Computed values

Q: What does rev-vdW-DF2 give for adsorbed SiH₂Cl₂ on Co/Si-terminated CoSi(100) (remark: some starts fell apart, so it may be short-lived)?
A: The shortest Si–Co bond length between adsorbate and surface is 2.21 Å, the shortest H–Co bond length between adsorbate and surface is 1.52 Å, the shortest Cl–Co bond length between adsorbate and surface is 2.35 Å, the longest Cl-Si bond length in the adsorbate is 2.28 Å and the longest Si-H bond length in the adsorbate is 1.88 Å.

Task: estimate the rev-vdW-DF2 result for the cyclic surface species cyclo[CH(Si)CHCHCHCH] on the mixed cobalt/silicon-terminated CoSi₂(110) face.
Answer: shortest Si–Co bond length between adsorbate and surface 2.54 Å, minimum Si-Si bond length between adsorbate and surface 2.59 Å, intramolecular Si–C bond length of the adsorbed species 1.96 Å and maximum C-C bond length within the adsorbate 1.49 Å